DFT results

Calculations on antimony incorporated on the silicon sublattice (Sb_Si) in α-quartz silica (defect charge 0, electron spin 1/2, point symmetry ~C1) with DD-PBE0 on HSE06 geometries yield a total spin population on the O atoms of 0.60 electrons, a total spin population on the Sb atoms of 0.39 electrons and a total spin population on the Si atoms of 0.00 electrons.

With r²SCAN on HSE06 geometries, we obtain for silicon incorporated on the zirconium sublattice (Si_Zr) in baddeleyite (zirconia) (defect charge +1, electron spin 1/2, point symmetry ~C1) a total spin population on the O atoms of 1.03 electrons, a total spin population on the Si atoms of 0.00 electrons and a total spin population on the Zr atoms of -0.03 electrons.